rhombohedral Tl4Y3PuSe8 [R-3m] was studied in r²SCAN+rVV10 shifted to the HSE06 gap, where its n⊥c (λ = 589 nm) equals 2.79 and its refractive index along the c axis at 589 nm equals 2.82.
C10H12Br2O4 [P21/c] was studied in r²SCAN+rVV10 shifted to the HSE06 gap, where its refractive index at 38° from [001] at a wavelength of 589 nm equals 1.60, its refractive index along the b axis at 589 nm equals 1.79 and its refractive index at 589 nm for light polarized at 29° to a equals 2.12.
Within r²SCAN shifted to the HSE06 gap, tetragonal LaBiO2Cl2 [P4mm] is found to have a n⊥c (λ = 589 nm) of 2.26 and a refractive index along the c axis at 589 nm of 2.17.
trigonal Rb2LiCoH6 [P-3m1] was studied in r²SCAN shifted to the HSE06 gap, where its n⊥c (λ = 589 nm) equals 1.69 and its refractive index along the c axis at 589 nm equals 1.73.
Within r²SCAN+U+rVV10 shifted to the HSE06 gap, MnScCl6 [C2] is found to have a refractive index at 42° from [001] at a wavelength of 589 nm of 1.95, a refractive index along the b axis at 589 nm of 2.04 and a refractive index at 589 nm for light polarized at 25° to a of 2.29.
C24H20I2N4O10 [P-1] was studied in r²SCAN+rVV10 shifted to the HSE06 gap, where its refractive index at 4° from [001] at a wavelength of 589 nm equals 1.79, its refractive index at 589 nm for light polarized at 34° to a equals 1.99 and its principal refractive index at 589 nm (36° from b) equals 2.30.
monoclinic FePtBr6 [C2/c] was studied in r²SCAN+U+rVV10 shifted to the HSE06 gap, where its refractive index (589 nm, nearly ⊥ ab plane) equals 2.81, its refractive index along the b axis at 589 nm equals 2.86 and its refractive index at 589 nm for light polarized at 10° to a equals 2.89.
rhombohedral Na3Tl2I5 [R-3m] was studied in r²SCAN+rVV10 shifted to the HSE06 gap, where its n⊥c (λ = 589 nm) equals 2.15 and its refractive index along the c axis at 589 nm equals 2.24.
Within r²SCAN shifted to the HSE06 gap, rhombohedral HgMnS2 [R-3m] is found to have a n⊥c (λ = 589 nm) of 4.34 and a refractive index along the c axis at 589 nm of 3.34.
La4MgMo2O12 [P-1] was studied in r²SCAN+U shifted to the HSE06 gap, where its refractive index at 589 nm for light polarized at 28° to a equals 2.26, its refractive index at 46° from [001] at a wavelength of 589 nm equals 2.32 and its refractive index at 45° from [001] at a wavelength of 589 nm equals 2.35.
Within r²SCAN+rVV10 shifted to the HSE06 gap, Rb3PaU3Te8 [R-3m] is found to have a n⊥c (λ = 589 nm) of 2.14 and a refractive index along the c axis at 589 nm of 2.42.
Within r²SCAN+U shifted to the HSE06 gap, Sr2CoF6 [P21/c] is found to have a refractive index at 589 nm for light polarized at 28° to a of 1.48, a refractive index at 60° from [001] at a wavelength of 589 nm of 1.50 and a refractive index along the b axis at 589 nm of 1.51.